With r2SCAN+rVV10//rev-vdW-DF2, we obtain for HF adsorbed on the F-precovered (12.1 nm⁻²), Si-terminated (112) surface of tetragonal WSi2 (surface cell area 1.24 nm²) (remark: the same calculation in rev-vdW-DF2 missed its lab check on clean surfaces; the surface itself rearranges; an adsorbed state may be short-lived; the layer has a lower arrangement that the search missed; the search may have missed a lower arrangement of the layer; may include a further rebuilding of the surface) a ΔE_ads (negative for stable adsorption) of -0.43 eV and a ΔΔE_ads vs. clean surface (positive = weaker binding) of -0.12 eV. Calculations on MoCl5/Si0.5Ge0.5(100) with OH bonded to the dimer Si and H bonded to the dimer Ge, alternating from side to side along the row (0.82 intact molecules per nm²) with r2SCAN+rVV10 (remark: not checked against measurements; the gap nearly closes, so it's sensitive to the cell and method; one random arrangement of the alloy) yield a binding energy to the surface (negative if bound) of -1.56 eV. Calculations on adsorbed H2 on Mo(321) with preadsorbed I at 6.3 atoms/nm² (surface cell area 1.11 nm²) with RPBE//rev-vdW-DF2 (remark: the same calculation in rev-vdW-DF2 missed its lab check on clean surfaces; an adsorbed state may be short-lived) yield a ΔE_ads (negative for stable adsorption) of 0.01 eV. With RPBE//rev-vdW-DF2, we obtain for atomic I adsorbed on Co/Si-terminated CoSi(100) precovered with 3.2 Me-amd per nm² (1.56 nm² cell, Me-amd: N,N'-dimethylacetamidinate) (remark: the same calculation in rev-vdW-DF2 missed its lab check on clean surfaces; the layer has a lower arrangement that the search missed) a ΔE_ads (negative for stable adsorption) of -1.48 eV. Calculations on Cl2 on aminated monoclinic-phase HfO2(001), 3.8 μ₂-NH2 and 3.8 μ₂-OH per nm² (0.95 intact molecules per nm²) with rev-vdW-DF2//r2SCAN+rVV10 (remark: not checked against measurements; the surface is metastable, as it has a lower form; at best metastable, as a reacted form is lower in r2SCAN+rVV10; a bond of the surface opens) yield a binding energy to the surface (negative if bound) of -0.59 eV. Calculations on AlCl adsorbed on the Al/Ru-terminated RuAl(110) surface with rev-vdW-DF2 (remark: this method missed its lab check) yield a ΔE_ads (negative for stable adsorption) of -3.02 eV and a formation energy referenced to solid Al and gas-phase HCl and H2 of -2.63 eV. With RPBE-D3//r2SCAN+rVV10, we obtain for Si2H6 adsorbed on Si(100)-(2×1), with one NH2 and one H on each dimer, and every NH2 on the same side of the row (coverage 0.85 per nm², intact) (remark: not checked against measurements; at best metastable, as a reacted form is lower in r2SCAN+rVV10) a binding energy to the surface (negative if bound) of -0.29 eV. Calculations on AlH2Cl on Al/Cu-terminated θ-CuAl2(101) with optB88-vdW//rev-vdW-DF2 (remark: the same calculation in rev-vdW-DF2 missed its lab check) yield a ΔE_ads (negative for stable adsorption) of -1.48 eV and a formation energy referenced to solid Al and gas-phase HCl and H2 of -1.87 eV. Calculations on HBr/ScSi(010) (Sc/Si-terminated, axis convention c < a < b) with rev-vdW-DF2 (remark: this method missed its lab check; some starts fell apart, so it may be short-lived) yield a ΔE_ads (negative for stable adsorption) of -0.47 eV. Calculations on AlMe2(OiPr) adsorbed on bare In0.5Ga0.5As(110) (0.51 intact molecules per nm²) with RPBE-D3//r2SCAN+rVV10 (remark: the same calculation in r2SCAN+rVV10 missed its lab check; the alloy is an ordered stand-in; counts from the monomer, though the vapour can be largely dimers) yield a binding energy to the surface (negative if bound) of -1.40 eV. Calculations on BCl3 adsorbed on amorphous Si3N4 with 4.3 F and 4.3 NH per nm² (0.86 intact molecules per nm²) with ωB97M-V//r2SCAN+rVV10 (remark: not checked against measurements; one small patch, and a learned potential made the glass; the surface is metastable, as it has a lower form) yield a binding energy to the surface (negative if bound) of -1.14 eV. Calculations on cyclo[CH2CH2CH2CH2CHCH] adsorbed on Mo/Si-terminated tetragonal MoSi2(110) with r2SCAN+rVV10//rev-vdW-DF2 (remark: the same calculation in rev-vdW-DF2 missed its lab check) yield a ΔE_ads (negative for stable adsorption) of -1.53 eV and a formation energy with CH4(g) and H2(g) as reference states of 4.39 eV. Calculations on HCOOH/Ru(0001) precovered with tmm at a density of 2.9 nm⁻² (1.02 nm² cell, tmm: trimethylenemethane) with RPBE//rev-vdW-DF2 (remark: the same calculation in rev-vdW-DF2 missed its lab check on clean surfaces) yield a ΔE_ads (negative for stable adsorption) of 1.06 eV and a ΔΔE_ads vs. clean surface (positive = weaker binding) of 1.24 eV. With rev-vdW-DF2, we obtain for RhF6 adsorbed on a MnP-type RhSi(011) slab (axes b < a < c), Si-terminated and precovered with 20.2 Rh per nm² (surface cell area 1.58 nm²) (remark: this method missed its lab check on clean surfaces; an adsorbed state may be short-lived) a ΔE_ads (negative for stable adsorption) of -5.51 eV. With RPBE//rev-vdW-DF2, we obtain for adsorbed IrCl3 on Ir(111) with preadsorbed B at 21.3 atoms/nm² (surface cell area 1.03 nm²) (remark: the same calculation in rev-vdW-DF2 missed its lab check on clean surfaces; the surface itself rearranges; it may split as it lands; the search may have missed a lower arrangement of the layer) a ΔE_ads (negative for stable adsorption) of -3.94 eV. With rev-vdW-DF2, we obtain for H2 on Al-terminated Ni2Al3(10-11) (remark: this method missed its lab check) a ΔE_ads (negative for stable adsorption) of -0.05 eV. With r2SCAN+rVV10, we obtain for Ti(NMe2)4 adsorbed on Ge(100)-(2×1), with one OH and one H on each dimer, and every OH on the same side of the row (0.78 intact molecules per nm²) (remark: not checked against measurements; at best metastable, as a reacted form is lower in r2SCAN+rVV10) a binding energy to the surface (negative if bound) of -1.03 eV. Calculations on adsorbed SiH3Cl on the silicon-terminated (111) surface of C54-phase TiSi2 already bearing 15.4 fluorine adatoms per square nanometer (surface cell area 1.36 nm²) with RPBE//rev-vdW-DF2 (remark: the same calculation in rev-vdW-DF2 missed its lab check on clean surfaces; the surface itself rearranges; the layer rearranges into a lower form than its reference; the layer has a lower arrangement that the search missed; may include a further rebuilding of the surface) yield a ΔE_ads (negative for stable adsorption) of 0.09 eV. Calculations on AlI adsorbed on Al/Co-terminated CoAl(110) precovered with 5.5 P per nm² (0.91 nm² cell) with rev-vdW-DF2 (remark: this method missed its lab check on clean surfaces; the program warned about an electronic state) yield a ΔE_ads (negative for stable adsorption) of -2.95 eV and a ΔΔE_ads vs. clean surface (positive = weaker binding) of 0.13 eV. With r2SCAN+rVV10//rev-vdW-DF2, we obtain for SiH3Cl adsorbed on Si-terminated Mo3Si(110) precovered with 7.4 Br per nm² (1.35 nm² cell) (remark: the same calculation in rev-vdW-DF2 missed its lab check on clean surfaces) a ΔE_ads (negative for stable adsorption) of -0.27 eV. With rev-vdW-DF2, we obtain for AlI3* on Al/Ni-terminated NiAl(110) precovered with 8.5 CO/nm² (surface cell area 0.94 nm²) (remark: this method missed its lab check on clean surfaces) a ΔE_ads (negative for stable adsorption) of -0.52 eV. Calculations on SiMe3(NMe2) adsorbed on a free monolayer of MoSe2 (0.66 intact molecules per nm²) with ωB97M-V//r2SCAN+rVV10 (remark: not checked against measurements) yield a binding energy to the surface (negative if bound) of -0.66 eV. Calculations on chd adsorbed on Rh(111) precovered with 1.9 (Cp) per nm² (1.57 nm² cell, chd: 1,3-cyclohexadiene) with r2SCAN+rVV10//rev-vdW-DF2 (remark: the same calculation in rev-vdW-DF2 missed its lab check on clean surfaces; the slab's lower magnetic state isn't used) yield a ΔE_ads (negative for stable adsorption) of -2.55 eV. Calculations on Ti(NMe2)4 adsorbed on fluorinated bixbyite Y2O3(111), with 3.1 bridging F per nm² (coverage 0.52 per nm², intact) with r2SCAN+rVV10 (remark: not checked against measurements) yield a binding energy to the surface (negative if bound) of -2.06 eV. With RPBE-D3//r2SCAN+rVV10, we obtain for aniline adsorbed on α-quartz SiO2(0001) with 9.7 F per nm² (coverage 0.70 per nm², intact) (remark: not checked against measurements) a binding energy to the surface (negative if bound) of -0.42 eV. With rev-vdW-DF2, we obtain for SiHCl3 on the Si-terminated (10-12) surface of NbSi2 precovered with 9.1 Cl/nm² (surface cell area 1.53 nm²) (remark: this method missed its lab check on clean surfaces; the surface itself rearranges; the layer rearranges into a lower form than its reference; an adsorbed state may be short-lived; the layer has a lower arrangement that the search missed; the search may have missed a lower arrangement of the layer; may include a further rebuilding of the surface) a ΔE_ads (negative for stable adsorption) of -0.35 eV and a ΔΔE_ads vs. clean surface (positive = weaker binding) of 0.04 eV. With r2SCAN+rVV10//rev-vdW-DF2, we obtain for (CH3)3CNH2 adsorbed on Al-terminated Al3Ta(110) precovered with 17.2 Al per nm² (1.4 nm² cell) (remark: the same calculation in rev-vdW-DF2 missed its lab check on clean surfaces) a ΔE_ads (negative for stable adsorption) of -1.02 eV and a ΔΔE_ads vs. clean surface (positive = weaker binding) of 0.24 eV. Calculations on EtOH adsorbed on 4H-SiC(000-1), with one H on each top C atom (1.02 intact molecules per nm²) with ωB97M-V//r2SCAN+rVV10 (remark: not checked against measurements) yield a binding energy to the surface (negative if bound) of -0.31 eV. Calculations on atomic N adsorbed on GaN(0001), with three F for every four top Ga atoms (coverage of 0.95 nm⁻²) with ωB97M-V//r2SCAN+rVV10 (remark: not checked against measurements; the slab has an unscreened polarization field; a bond of the surface opens) yield a binding energy to the surface (negative if bound) of -1.89 eV and an adsorption energy referenced to half a gas-phase N2 molecule of 3.12 eV. With optB88-vdW//rev-vdW-DF2, we obtain for Ni(CH2CHCH2)2 adsorbed on Si-terminated NiSi2(111) precovered with 7.8 Cl per nm² (1.15 nm² cell) (remark: the same calculation in rev-vdW-DF2 missed its lab check on clean surfaces; it may split as it lands) a ΔE_ads (negative for stable adsorption) of -0.76 eV. Calculations on atomic Cl adsorbed on Si-terminated CoSi2(111) precovered with 2.7 Me-amd per nm² (1.49 nm² cell, Me-amd: N,N'-dimethylacetamidinate) with RPBE//rev-vdW-DF2 (remark: the same calculation in rev-vdW-DF2 missed its lab check on clean surfaces; the layer rearranges into a lower form than its reference; the layer has a lower arrangement that the search missed) yield a ΔE_ads (negative for stable adsorption) of -3.07 eV. Calculations on MgCp2 adsorbed on hydroxylated α-Al2O3(0001), with 15.3 bridging OH per nm² (0.73 intact molecules per nm²) with r2SCAN+rVV10 (remark: not checked against measurements; partly dissociated, with a bond stretched by over 18%) yield a binding energy to the surface (negative if bound) of -1.16 eV.